Calculated properties

r2SCAN meta-GGA run on CoGe2 [Fm-3m] finished: r2SCAN resistivity of a square wire of width 8 nm at room temperature, including any spin-orbit correction = 29.9 μΩ cm, r2SCAN Drude scattering time τ of electrons at room temperature, including any SOC correction = 7.9 fs, Ziman resistivity ρe-ph at T = 77 K (r²SCAN plus SOC correction, if any) = 2.95 μΩ cm, unscreened plasma frequency (r2SCAN, spin-orbit corrected where applicable) = 5.69 eV, temperature coefficient of the phonon-limited resistivity at room temperature (r2SCAN, with any spin-orbit correction) = 0.363 % per K, maximum-to-minimum directional resistivity ratio from r2SCAN with any spin-orbit coupling correction = 1.00
r²SCAN+rVV10 run on BiPdMg [F-43m, no. 216] finished: G-modulus = 28 GPa, Young modulus = 75 GPa
HSE06 hybrid DFT run on Cu2GeSeS2 [Imm2] finished: lattice thermal conductivity (LTC) along the highest-LTC direction, HSE06-BTE, 300 K = 4.20 W/(m·K)
r2SCAN meta-GGA run on NdRb2As5O15 [Cc, no. 9] finished: volume = 16.3 Å3/atom
r2SCAN meta-GGA run on langbeinite-type Be3Ca2Rb2F12 finished: ε_elec from r2SCAN = 1.90
r²SCAN+U run on V2CdCeO8(100) surface [I-4m2, no. 119] finished: surface energy = 0.52 J/m2
Boltzmann equation in PET-OMat, on a structure that the potential relaxed and DFT didn't run on α-MoMnO4 [C2/m, no. 12], temperature: 300, grain: 20 (remark: without scattering by spins) finished: BTE-calculated LTC along the b axis at room temperature using a machine-learning force field (MLFF) = 1.11 W/(m·K), κL along c at room temperature (MLIP-BTE) = 1.45 W/(m·K), orientationally averaged lattice thermal conductivity κ_lat with grain-boundary scattering (d = 20 nm, T = 300 K, ML potential, BTE) = 1.01 W/(m·K)
HSE06 hybrid DFT run on Ba2LaAgF8 [I4/mmm] finished: theoretical E_gap = 5.58 eV
r2SCAN meta-GGA run on Ru2Ca3O9 [P-1, no. 2] finished: magnetization M = 0.00 μB/atom
HSE06 hybrid DFT run on half-Heusler RhZrSb finished: theoretical minimum direct band gap = 2.53 eV, ρ_calc = 8.53 g/cc, decomposition energy ΔEd (compound minus competing phases) = -336 meV/atom
r2SCAN meta-GGA run on In2CS [I-42d] finished: phonon thermal conductivity κph in the direction where it is highest, from the Boltzmann equation with r2SCAN at room temperature = 16.64 W/(m·K)
r2SCAN meta-GGA run on Ga4GeSb2Te [I-4, no. 82] finished: E_form = -0.23 eV/atom